DFT results

Task: estimate the hybrid DFT (HSE06) result for Nb3Ir3Ge2Si [P-62m, #189] (remark: doubtful: the average over energy may be far from the value at the Fermi level itself, and can even change the other way).
Answer: mean density of states in a window of roughly ±0.2 eV centred on EF 0.520 states/eV per atom

Q: What does r2SCAN+D3(BJ)-ATM give for C16H6S6 [C2/c, #15] (6 GPa)?
A: The directionally averaged hole effective mass (harmonic mean) is 0.833 m_e.